Calculated properties

- Sn2Ge2S3Te in Pm, ultrathin sheet, thickness of 2 layers: HSE06@PBE theoretical smallest valence-to-conduction band gap at the same k-point 1.050 eV